Simulation summary

ScAl7N8 (Cm), Gd on Sc's site, an ordered alloy; r2SCAN with HSE06 band edges + a polaron self-interaction correction (remark: the host's gap may be too narrow; 4f levels left out); ε(+/0) − Ev: 0.89 eV; Ec − ε(+/0): 4.46 eV
cubic As1 B1 (F-43m, No. 216), Au_B at the B core of the 90° Shockley partial dislocation, Burgers vector 1/6⟨112⟩, line along ⟨110⟩, glide plane (111), core structure: glide set, with the double-period reconstruction, one defect per 13.5 Å of line; HSE06 on r2SCAN geometries (remark: the same calculation in r2SCAN missed its lab check in Si); binding energy to the dislocation (positive = attractive) for a mid-gap Fermi level, charge state 0 at the core and -1 in the bulk: 2.10 eV; dislocation binding energy of the defect with charge +1, positive if attractive: 2.70 eV; dislocation binding energy of the defect with charge 0, positive if attractive: 2.32 eV
interstitial H in amorphous In-Ga-Zn oxide (In:Ga:Zn = 3:1:1), 168-atom sample no. 6; r2SCAN + transition-state theory (remark: a learned potential made the glass; the activation energy is too high, to judge by measurements); log₁₀ Dq (cm² s⁻¹), q = +1, at 100 °C: -20.6; log₁₀ Dq (cm² s⁻¹), q = +1, at 200 °C: -16.8; log₁₀ Dq (cm² s⁻¹), q = +1, at 300 °C: -14.3; log₁₀ Dq (cm² s⁻¹), q = +1, at 400 °C: -12.5
the aqueous oxidation of the Si-Si bond of SiH2(OH)-SiH3 (a cluster model of silicon) by H2O2 with HF, 3 further explicit waters, etchant at 1 mol/L, its parts already together, multistep oxidation; ωB97M-V/C-PCM//B3LYP-D4 (remark: this method missed its lab check; the change with temperature is unreliable); log10 of the Eyring rate constant per bond (s⁻¹) at 80 °C and 1 M preassociated etchant: -4.3